According to OFR2, Pb3Ge5 (Pmm2) has an enthalpy of formation of 0.20 eV atom⁻¹. At the GGA-PBEsol level, Ga4AlBSb6 (P3m1) shows a shear modulus (VRH average) of 32.56 GPa, a VRH Young's modulus of 81.97 GPa, a C11 of 102.0 GPa, a C12 of 35.55 GPa, a C13 of 29.03 GPa and a C33 of 119.5 GPa.